DFT results

r2SCAN+D4 run on hexagonal ZrTe (P-6m2) finished: magnetic moment = 0.0 μB/atom
PBEsol run on orthorhombic PtIrO4 (Cmmm) finished: magnetic moment = 0.0 μB/atom
r2SCAN+rVV10 run on hexagonal NaSiBO4 (P6_3) finished: magnetic moment = 0.0 μB/atom
r2SCAN run on orthorhombic Tl3AsO4 (Imm2) finished: magnetic moment = 0.0 μB/atom